Within r²SCAN+SOC, electrons in Rb2NaRhF6 (space group Fm-3m) is found to have a S at carrier concentration 1e+18 cm⁻³ and T = 600 K of -765 μV K⁻¹, a S at carrier concentration 1e+19 cm⁻³ and T = 600 K of -567 μV K⁻¹, a S at carrier concentration 1e+20 cm⁻³ and T = 600 K of -369 μV K⁻¹ and a S at carrier concentration 1e+21 cm⁻³ and T = 600 K of -175 μV K⁻¹.

Within HSE06+SOC, holes in BaSn2O3 (space group C2/c) is found to have a S at carrier concentration 1e+18 cm⁻³ and T = 600 K of 616 μV K⁻¹, a S at carrier concentration 1e+19 cm⁻³ and T = 600 K of 418 μV K⁻¹, a S at carrier concentration 1e+20 cm⁻³ and T = 600 K of 223 μV K⁻¹ and a S at carrier concentration 1e+21 cm⁻³ and T = 600 K of 65 μV K⁻¹.

Negative charge carriers (e⁻) in rhombohedral alite (Ca3SiO5) was studied in r²SCAN+SOC, where its S at carrier concentration 1e+18 cm⁻³ and T = 600 K equals -502 μV K⁻¹, its S at carrier concentration 1e+19 cm⁻³ and T = 600 K equals -306 μV K⁻¹ and its S at carrier concentration 1e+20 cm⁻³ and T = 600 K equals -131 μV K⁻¹.

Within HSE06+SOC, negative charge carriers (e⁻) in Cs2B12H12 (space group Fm-3, #202) is found to have a S at carrier concentration 1e+18 cm⁻³ and T = 600 K of -512 μV K⁻¹, a S at carrier concentration 1e+19 cm⁻³ and T = 600 K of -316 μV K⁻¹ and a S at carrier concentration 1e+20 cm⁻³ and T = 600 K of -138 μV K⁻¹.

Within HSE06+SOC, negative charge carriers (e⁻) in SrHfB2O6 (space group R-3, #148) is found to have a S at carrier concentration 1e+18 cm⁻³ and T = 600 K of -722 μV K⁻¹, a S at carrier concentration 1e+19 cm⁻³ and T = 600 K of -524 μV K⁻¹, a S at carrier concentration 1e+20 cm⁻³ and T = 600 K of -329 μV K⁻¹ and a S at carrier concentration 1e+21 cm⁻³ and T = 600 K of -153 μV K⁻¹.

Negative charge carriers (e⁻) in SnGaInO5 (space group P2/m, #10) was studied in HSE06+SOC, where its S at carrier concentration 1e+18 cm⁻³ and T = 600 K equals -413 μV K⁻¹, its S at carrier concentration 1e+19 cm⁻³ and T = 600 K equals -221 μV K⁻¹ and its S at carrier concentration 1e+20 cm⁻³ and T = 600 K equals -75 μV K⁻¹.

Within r²SCAN+SOC, holes in W3MoTe8 (space group P-6m2) (remark: The undoped crystal's own electrons and holes change the coefficient by 10 μV/K or more up to 10¹⁸ per cm³ at 600 K and up to 10¹⁹ at 900 K, and the second set's often at heavier doping and lower temperature too. Those values hang on the gap, and on giving electrons and holes the same relaxation time. r2SCAN usually makes a gap too narrow) is found to have a S at carrier concentration 1e+18 cm⁻³ and T = 600 K of 544 μV K⁻¹, a S at carrier concentration 1e+19 cm⁻³ and T = 600 K of 366 μV K⁻¹, a S at carrier concentration 1e+20 cm⁻³ and T = 600 K of 182 μV K⁻¹ and a S at carrier concentration 1e+21 cm⁻³ and T = 600 K of 69 μV K⁻¹.

Within r²SCAN+SOC, hole carriers in HfCu2S3 (space group P21/m, #11) (remark: The undoped crystal's own electrons and holes change the coefficient by 10 μV/K or more up to 10¹⁸ per cm³ at 600 K and up to 10¹⁹ at 900 K, and the second set's often at heavier doping and lower temperature too. Those values hang on the gap, and on giving electrons and holes the same relaxation time. r2SCAN usually makes a gap too narrow. HSE06 gives these bands a gap of 1.40 eV) is found to have a S at carrier concentration 1e+18 cm⁻³ and T = 600 K of 562 μV K⁻¹, a S at carrier concentration 1e+19 cm⁻³ and T = 600 K of 401 μV K⁻¹, a S at carrier concentration 1e+20 cm⁻³ and T = 600 K of 220 μV K⁻¹ and a S at carrier concentration 1e+21 cm⁻³ and T = 600 K of 103 μV K⁻¹.